r2SCAN+SOC gives ScZrN2 (110) (P4/mmm, no. 123) (11.3 Å thick film) a surface energy per unit area of 1.58 J/m². r²SCAN predicts that the (110) surface of VCo2Ga (Fm-3m) (6.0 Å film) (remark: doubtful) has a surface energy per unit area of 2.47 J/m². mBEEF gives a (001)-oriented surface of NiV2O6 (nickel(II) metavanadate) (C2/c, no. 15) (10.6 Å thick film) (remark: doubtful: it includes the strain energy of another functional's geometry) a surface energy per unit area of 0.83 J/m². GGA-PBEsol gives CSi7 (100) (C2/m, no. 12) (11.2 Å thick film) a surface energy per unit area of -0.50 J/m².